DFT results

Sc2AlN3 [I4/mmm], +2.25% uniaxial strain along [001], other dimensions held by GAM (remark: without LO-TO splitting) -> highest optical phonon frequency at Γ 655 cm⁻¹
Na3Au3H4F2 [Cm] by PET-MAD-S 1.6 (machine-learned potential) -> lowest q = 0 optical phonon frequency ν_opt (minus sign if imaginary) 21.14 cm⁻¹
Sr3CaCl4Br4 [Cm] by r2SCAN -> formation enthalpy -2.7 eV/atom
BaCa4Cd [P4/mmm], +1.5% biaxial strain in the (001) plane by HSE06 -> volume per atom 42 Å³ per atom
V3WGa2C2 [P3m1] by r2SCAN -> formation enthalpy -0.5 eV/atom
NaSbOCl4 [C2/m] by r²SCAN+D3(BJ) -> volume per atom 22 Å³ per atom
Ti4C2PSe [P-6m2] by MACE-MPA-0 (machine-learned potential) -> volume per atom 13 Å³ per atom
PbSi3O8 [P2/m] by r2SCAN (remark: without LO-TO splitting) -> highest optical phonon frequency at Γ 925 cm⁻¹
K4H2ClBr [P2/m], at 6 GPa by HSE06 -> volume per atom 22 Å³ per atom
Sc4RhIn [P4/mmm] by PBEsol+DMFT -> max. long-lived d moment (PM state) 0.108 μB, max. d-shell μ_inst 1.177 μB, quasi-particle mass in units of the bare band mass 1.022
ScCu4In [F-43m], +2.4% uniaxial deformation along [001], cell otherwise fixed by PET-OMat-S (machine-learned potential) -> lowest q = 0 optical phonon frequency ν_opt (minus sign if imaginary) 95.88 cm⁻¹
In3PSb2 [I-4m2] by PBEsol -> lowest q = 0 optical phonon frequency ν_opt (minus sign if imaginary) 35.67 cm⁻¹, average lattice thermal conductivity at 300 K 8.020 W/mK, phonon thermal conductivity perpendicular to the c-axis at 300 K 8.689 W/mK, lattice contribution to the c-axis thermal conductivity at 300 K 6.681 W/mK, orientation-averaged phonon thermal conductivity at 300 K for isotopically pure material 8.051 W/mK
Sr2LaAgF8 [I4/mmm], in the Ca2LaAgF8 lattice by RS-DDH -> calculated Eg (direct) 7.891 eV
Ti5VAl2C4 [P3m1] by r²SCAN+SOC -> density of states within about 0.4 eV of the Fermi energy 0.344 states/eV per atom
AgErTe2 [R-3m] by MACE-MPA-0 (machine-learned potential) -> Voigt–Reuss–Hill shear modulus 9.33 GPa, Young's modulus (Voigt–Reuss–Hill average) 26.13 GPa, elastic modulus C11 75.58 GPa, elastic modulus C12 32.52 GPa, elastic modulus C13 30.76 GPa, elastic modulus C33 56.65 GPa
Pt2CuAl [P4/mmm] by rev-vdW-DF2 -> volume per atom 14 Å³ per atom
Rb2LaScS4 [P-3m1] by r2SCAN -> εs 15
La2Ni3Ge [P-6m2], biaxial ε∥ = +1%, (0001) plane by MACE-MPA-0 (machine-learned potential) (remark: without LO-TO splitting) -> highest optical phonon frequency at Γ 199 cm⁻¹
ScPSe3 [P21/m] by PBEsol -> lowest q = 0 optical phonon frequency ν_opt (minus sign if imaginary) -42.55 cm⁻¹
SrMgCu2Zn2 [P-3m1] by r2SCAN -> a-axis length 4.308 Å, c lattice constant 7.232 Å, theoretical density 5.282 g/cm^3, average nearest-neighbour interatomic distance 2.687 Å
InSb [Cmcm] by HSE12s -> lowest q = 0 optical phonon frequency ν_opt (minus sign if imaginary) 14.75 cm⁻¹
HgZn3S4 [P-43m] by EV93 -> average high-frequency dielectric constant 5.931, polarization-averaged long-wavelength refractive index 2.435, signed birefringence (nε − nω) 0.000
Nb2CuCS2 [P3m1], 10 GPa by r2SCAN -> lowest q = 0 optical phonon frequency ν_opt (minus sign if imaginary) 101.3 cm⁻¹
Hf2V2CN2 [Imm2] by r2SCAN -> formation enthalpy -1.1 eV/atom